First-principles data

Q: What does r²SCAN give for the Al_Cu–Cl_Cu defect pair in Cu [Fm$\bar{3}$m] (108-site supercell, pair separation 4.46 Å, lattice-site separation 4.37 Å, 2 common host neighbors) (remark: this method missed its lab check on indium's pairs in Cu and Ag)?
A: The binding energy (positive for attraction) is -0.020 eV.